Task: estimate the GGA-PBEsol result for Al3AgP2Te2 (P-4m2, tetragonal).
Answer: electron effective mass 0.40 m_e

Task: estimate the mTASK result for HgB2C8N8 (P-3m1).
Answer: electron effective mass 1.40 m_e

Task: estimate the HISS result for a freestanding sheet of Sn2ZrS5Se (Cm, monoclinic) (2 layers).
Answer: electron effective mass 0.87 m_e

Q: What does optB88-vdW give for ordered Mg0.25Cd0.75TiN2 (P1, triclinic)?
A: The electron effective mass is 1.46 m_e.